First-principles data

Ru8Co in #139, fixed Fe8Co cell; r²SCAN; magnetic moment: 0.48 μ_B/atom
C16H4F6P2Te2 in P-1; PBEsol; calculated band-gap energy: 1.06 eV
KYHfTiO6 in #216, 2 GPa; HSE06; average electron effective mass: 0.50 m0
CeYLi4In2 in #123; MACE-MPA-0 (machine-learned potential); incompressibility: 47 GPa
Ba4SbTe2Br in I4/mmm; WC; enthalpy of formation: -1.68 eV/atom
Ti3Pb in #63; HSE06; volume per atom: 18.2 Å^3/atom
MnPd4 in P-1, +1% uniaxial strain along [010]; r²SCAN; longest Pd–X distance (X = first-shell neighbor): 2.792 Å; ⟨ε_⊥⟩: -0.343 %
InGaS3 in #160; r²SCAN+D3(BJ); ρ_calc: 4.548 g/cm3; average nearest-neighbor distance: 2.479 Å; length of lattice vector a: 3.658 Å; cell parameter along the c axis: 26.54 Å; average distance from the S site to its first coordination shell: 2.581 Å
Rb2TlLuCl6 in P4/mmm; rev-vdW-DF2; volume per atom: 35.5 Å^3/atom
CsCl-type CoSi in #221, +1.6% uniaxial strain parallel to [001]; rSCAN; magnetic moment: 0.45 μ_B/atom
YbCo2Ga2 in #139, -1% equibiaxial strain in (001); r²SCAN (remark: doubtful: the average over energy may be far from the value at the Fermi level itself, and can even change the other way); average DOS within approximately ±0.2 eV of the Fermi level: 1.900 states/eV per atom
In4SeS in R-3m, at 1 GPa; PBEsol; average DOS within approximately ±0.4 eV of the Fermi level: 0.357 states/eV per atom
HgCd3S3Te in #160; Stillinger-Weber (force field); C44: 27.30 GPa; ν_VRH: 0.277; polycrystalline longitudinal sound velocity: 4.019 km/s; polycrystalline transverse sound velocity: 2.231 km/s; elastic-constant Debye temperature T_D: 247.3 K
Hf4ZrRh in P4/mmm; LDA; reflectivity at 589 nm: 55.93 %; real refractive index (589 nm): 3.274; optical constant k at λ = 589 nm: 3.384; real refractive index (193 nm): 1.200; optical constant k at λ = 193 nm: 2.288
Mg3ZnCd2S4Se2 in P1; PBEsol; enthalpy of formation: -1.01 eV/atom
Mo3VS2Se6 in #6, -1.2% equibiaxial strain in (001); r²SCAN+D3(BJ); length of lattice vector a: 5.602 Å; b: 3.230 Å; cell parameter along the c axis: 12.76 Å; ρ_calc: 6.307 g/cm3; average nearest-neighbor distance: 2.454 Å; shortest V–neighbor distance in the first coordination shell: 2.453 Å
Cd2Zn2STe3 in R3m; PET-OMAD-S (machine-learned potential); Voigt–Reuss–Hill shear modulus: 16.96 GPa; Young's modulus E in the Hill approximation: 45.29 GPa; C11: 67.00 GPa; C12: 32.49 GPa; C13: 31.86 GPa; C33: 88.45 GPa
MoNi7 in #187, -1% equibiaxial strain in (0001); LDA; calculated band-gap energy: 0.00 eV
Hf3Ru4Al in #166; HSE06; calculated band-gap energy: 0.00 eV
TiWAlC in #187, -0.5% uniaxial strain parallel to [1-100]; PET-MAD-S 1.6 (machine-learned potential); strain energy E_s: 0.313 meV atom⁻¹; uniaxial stress σ (positive in tension): -1.450 GPa
C28H30O2S2 in P-1, at 4 GPa; HSE06+D3; calculated band-gap energy: 1.15 eV
SrCuSeF in P4/nmm, -1.5% biaxial strain in the (001) plane; PBEsol; median photon energy hν for optical transitions: 5.188 eV; strain energy E_s: 2.971 meV atom⁻¹; average in-plane stress (tensile positive): -1.658 GPa
NbNi5 in #216, 1.5 GPa; r²SCAN; volume per atom: 11.5 Å^3/atom
Sc6Bi2SbTe3 in #12, -1.5% equibiaxial strain in (001); PBEsol; volume per atom: 24.7 Å^3/atom
Mg2InSbO6 in #146, uniaxially strained by +2% along [0001], zero transverse strain; HSE06; calculated minimum direct band gap: 4.013 eV; median photon energy hν for optical transitions: 11.14 eV; strain energy E_s: 3.571 meV atom⁻¹; uniaxial stress σ (positive in tension): 5.403 GPa
Sc2InS in #166, uniaxially strained by +3% along [1-100], zero transverse strain; r²SCAN; average nearest-neighbor distance: 2.691 Å; shortest S–neighbor distance in the first coordination shell: 2.556 Å; longest S–X distance (X = first-shell neighbor): 2.587 Å
SrGa2P2 in #194; PET-OMAD-S+D3(BJ) (machine-learned potential); C44: 51.91 GPa; ν_VRH: 0.213; polycrystalline longitudinal sound velocity: 5.503 km/s; polycrystalline transverse sound velocity: 3.321 km/s; elastic-constant Debye temperature T_D: 395.9 K
ordered W0.5Mo0.5 in #35, +2% equibiaxial strain in (001); r²SCAN; longest W–X distance (X = first-shell neighbor): 2.797 Å; strain along the (001) plane normal: -1.707 %
Ni2AuCuSn4 in #164; AM05; average DOS within approximately ±0.2 eV of the Fermi level: 0.415 states/eV per atom
Ca4P2BrI in R-3m; PBEsol; hole eff. mass (directional harmonic avg.): 0.650 m0; Voigt–Reuss–Hill shear modulus: 23.32 GPa; Young's modulus E in the Hill approximation: 57.92 GPa; C11: 77.42 GPa; C12: 22.43 GPa
B2 NiHf in Pm-3m; r²SCAN; incompressibility: 162 GPa
InB3N4 in #160; PET-OMAD-S (machine-learned potential); volume per atom: 7.9 Å^3/atom